rev-vdW-DF2 run on 5L WS₂ (AbA BaB AcA CbC BcB), stacking written from the bottom layer up, anion sites capitalized (remark: not checked against measurements) finished: in-plane lattice constant held at the single-layer value = 3.170 Å, interlayer binding energy Eb per interface = 22.71 meV/Å^2, electrostatic potential of the top vacuum region relative to the bottom one = -122.4 mV, P_2D (out of plane, positive upward) = -1.084 pC/m
rev-vdW-DF2 run on 5-layer stack of BN in Ab Bc Ca Ac Cb stacking, stacking written from the bottom layer up, anion sites capitalized (remark: not checked against measurements) finished: in-plane lattice constant held at the single-layer value = 2.509 Å, interlayer binding energy Eb per interface = 21.26 meV/Å^2, electrostatic potential of the top vacuum region relative to the bottom one = 417.8 mV, P_2D (out of plane, positive upward) = 3.699 pC/m
rev-vdW-DF2 run on a 5-layer stack of WSe2 in AbA CaC AbA BaB AcA stacking, sites lettered from the bottom, anions in capitals (remark: not checked against measurements) finished: in-plane lattice constant held at the single-layer value = 3.299 Å, interlayer binding energy Eb per interface = 22.63 meV/Å^2, electrostatic potential of the top vacuum region relative to the bottom one = -53.2 mV, P_2D (out of plane, positive upward) = -0.471 pC/m
rev-vdW-DF2 run on 4L MoSe₂ (AbA/CaC/AbA/BaB), stacking written from the bottom layer up, anion sites capitalized (remark: not checked against measurements) finished: in-plane lattice constant held at the single-layer value = 3.294 Å, interlayer binding energy Eb per interface = 22.73 meV/Å^2, electrostatic potential of the top vacuum region relative to the bottom one = -0.1 mV, P_2D (out of plane, positive upward) = -0.001 pC/m
optB86b-vdW run on 5-layer stack of MoS2 in AbA BcB AbA BcB CaC stacking, stacking written from the bottom layer up, anion sites capitalized (remark: not checked against measurements) finished: in-plane lattice constant held at the single-layer value = 3.161 Å, interlayer binding energy Eb per interface = 25.23 meV/Å^2, electrostatic potential of the top vacuum region relative to the bottom one = -119.3 mV, P_2D (out of plane, positive upward) = -1.056 pC/m
rev-vdW-DF2 run on a bilayer of α-In2Se3-type Ga2S3 (fourfold side down) sliding from AbBcA BaAcB to AbBcA CbBaC stacking, sites lettered from the bottom, anions in capitals (remark: not checked against measurements) finished: in-plane lattice constant held at the single-layer value = 3.616 Å, change in the electrostatic potential offset (upper vacuum plateau minus lower) = -41.0 mV, switchable 2D polarization (half the absolute change in out-of-plane dipole moment per unit area) = 0.182 pC/m
rev-vdW-DF2 run on 4-layer stack of H-MoTe2 in AbA BcB CbC AcA stacking, stacking written from the bottom layer up, anion sites capitalized (remark: not checked against measurements) finished: in-plane lattice constant held at the single-layer value = 3.523 Å, interlayer binding energy Eb per interface = 23.21 meV/Å^2, electrostatic potential of the top vacuum region relative to the bottom one = 0.0 mV, P_2D (out of plane, positive upward) = 0.000 pC/m
LDA run on untwisted (0°) bilayer InSe under in-plane interlayer translation from AbbA BccB to AbbA CaaC, in-plane lattice strained -4% along both axes, site letters run upward, cations lowercase and anions uppercase (remark: not checked against measurements) finished: lattice constant (fixed at the monolayer value under this strain) = 3.793 Å, change in the electrostatic potential offset (upper vacuum plateau minus lower) = 42.8 mV, switchable 2D polarization (half the absolute change in out-of-plane dipole moment per unit area) = 0.190 pC/m, sliding energy barrier = 15.45 meV per unit cell, barrier height per unit area along the sliding path = 1.240 meV/Å^2, τ_max for interlayer sliding = 288 MPa